Calculated properties

DFT-r2SCAN predicts that LaMgAg4Al2 (No. 166) has a Re εr at 633 nm wavelength of -6.2 and an optical dielectric constant (imaginary part, 633 nm) of 11.

DFT-r2SCAN gives La2AuZn3Al4 (No. 115) a Re εr at 633 nm wavelength of -0.93 and an optical dielectric constant (imaginary part, 633 nm) of 26.

DFT-r2SCAN gives SrNi3As2 (C2/m) a Re εr at 633 nm wavelength of -0.92 and an optical dielectric constant (imaginary part, 633 nm) of 12.

r²SCAN+rVV10 predicts that ordered LaSb0.25P0.75 (No. 47) has a Re εr at 633 nm wavelength of 7.5 and an optical dielectric constant (imaginary part, 633 nm) of 8.2.

DFT-r2SCAN gives HfTi4Os (No. 12) a Re εr at 633 nm wavelength of 9.7 and an optical dielectric constant (imaginary part, 633 nm) of 23.

DFT-r2SCAN predicts that SrAu5Si2Bi (No. 123) has a Re εr at 633 nm wavelength of 0.97 and an optical dielectric constant (imaginary part, 633 nm) of 30.

DFT-r2SCAN gives Ti3CuAl3Ge2 (No. 189) a Re εr at 633 nm wavelength of 1.4 and an optical dielectric constant (imaginary part, 633 nm) of 21.

DFT-r2SCAN predicts that Ta2CrMn (No. 225) has a Re εr at 633 nm wavelength of 12 and an optical dielectric constant (imaginary part, 633 nm) of 28.

DFT-r2SCAN predicts that Mg2Rh3Ga (No. 65) has a Re εr at 633 nm wavelength of -2.8 and an optical dielectric constant (imaginary part, 633 nm) of 14.

DFT-r2SCAN predicts that CdPd3O4 (No. 223) has a Re εr at 633 nm wavelength of 2.5 and an optical dielectric constant (imaginary part, 633 nm) of 13.

DFT-r2SCAN predicts that ordered Hf0.5Zr0.5B2 (No. 191) has a Re εr at 633 nm wavelength of 3.1 and an optical dielectric constant (imaginary part, 633 nm) of 22.

DFT-r2SCAN gives YMgPt2 (No. 123) a Re εr at 633 nm wavelength of -12 and an optical dielectric constant (imaginary part, 633 nm) of 17.

DFT-r2SCAN gives Au2CuAl (No. 123) a Re εr at 633 nm wavelength of -8.2 and an optical dielectric constant (imaginary part, 633 nm) of 11.

DFT-r2SCAN gives VPd4Pt4 (No. 139) a Re εr at 633 nm wavelength of -25 and an optical dielectric constant (imaginary part, 633 nm) of 31.

DFT-r2SCAN gives Ti5NbFe4 (No. 123) a Re εr at 633 nm wavelength of 12 and an optical dielectric constant (imaginary part, 633 nm) of 34.

DFT-r2SCAN gives Zr4InSn (No. 124) a Re εr at 633 nm wavelength of 3.4 and an optical dielectric constant (imaginary part, 633 nm) of 19.

DFT-r2SCAN predicts that ScHfNi4Ga2 (No. 187) has a Re εr at 633 nm wavelength of -0.97 and an optical dielectric constant (imaginary part, 633 nm) of 13.

r²SCAN+rVV10 gives Ag4GaTe5 (No. 87) a Re εr at 633 nm wavelength of -1.1 and an optical dielectric constant (imaginary part, 633 nm) of 7.2.

DFT-r2SCAN predicts that Ca2Ni4Ga3Sn (No. 115) has a Re εr at 633 nm wavelength of -10 and an optical dielectric constant (imaginary part, 633 nm) of 13.

DFT-r2SCAN gives BaLa2Pt9 (No. 166) a Re εr at 633 nm wavelength of -2.7 and an optical dielectric constant (imaginary part, 633 nm) of 25.

DFT-r2SCAN predicts that Zr2AlSi3 (No. 38) has a Re εr at 633 nm wavelength of 9.6 and an optical dielectric constant (imaginary part, 633 nm) of 20.

DFT-r2SCAN gives SrLa7 (No. 225) a Re εr at 633 nm wavelength of -12 and an optical dielectric constant (imaginary part, 633 nm) of 18.

DFT-r2SCAN predicts that CsCl-type GdAu has a Re εr at 633 nm wavelength of -4.2 and an optical dielectric constant (imaginary part, 633 nm) of 10.

DFT-r2SCAN predicts that Ti3VGa2 (P-3m1) has a Re εr at 633 nm wavelength of 7.6 and an optical dielectric constant (imaginary part, 633 nm) of 26.